{"formula": "Al4Sb3As", "sg": "P-43m", "case": "interstitial Ru, an ordered alloy", "xc": "r2SCAN+rVV10", "Bader charge on Ru for defect charge state q = +2 [e]": -0.42, "Bader charge on Ru for defect charge state q = +1 [e]": -0.53, "Bader charge on Ru for defect charge state q = 0 [e]": -0.65, "Bader charge on Ru for defect charge state q = -1 [e]": -1.34}
{"formula": "cubic Zn4SeS3", "sg": "P-43m", "case": "Ru_{i} center, alloy with an ordered atomic arrangement", "xc": "r2SCAN", "Bader charge on Ru for defect charge state q = +2 [e]": 0.50, "Bader charge on Ru for defect charge state q = +1 [e]": 0.30, "Bader charge on Ru for defect charge state q = 0 [e]": 0.11, "Bader charge on Ru for defect charge state q = -1 [e]": -0.11}